| Crystal | Symmetry | Functional | Volume [Å³/atom] |
|---|---|---|---|
| Ag5Se4 | #87 | PET-MAD-S 1.6 (machine-learned potential) | 25.5 |
| ordered LiBr0.5I0.5 | #122 | r2SCAN | 28.8 |
| Hf2WSi2 | #127 | HSE06 | 16.5 |
| MoNi2Si2 | P4/mbm | r2SCAN | 11.8 |